DFT results

According to r2SCAN+U, CuAuCrO5 in Pna21 has a volume of 14.7 Å³ per atom. According to r2SCAN+rVV10, NaZnIn3Bi4 in P-43m has a formation energy of -0.10 eV per atom. According to r2SCAN+rVV10, GaInS in P21/c has a magnetic moment of 0.00 μB per atom. According to DFT (r2SCAN), the (100) surface of MnGa in P21 has a surface energy of 1.09 J/m².